Simulation summary

When C$_{26}$H$_{20}$N$_{6}$O$_{12}$ (P$\bar{1}$) is calculated with r²SCAN+rVV10 shifted to the HSE06 gap, the RI (long-wavelength limit) is 1.81, the high-frequency dielectric constant is 3.28, the n at 589 nm is 1.88, the static electronic birefringence is 0.392, the double refraction for 589 nm light is 0.442 and the ν$_{d}$ is 16.